Calculated properties

A sheet of MoW3Te8 was studied in PET-OMat-S (machine-learned potential), where its mixing enthalpy ΔH_mix with respect to MoTe2 and WTe2 in the same 2D structure equals -0.734 meV/atom.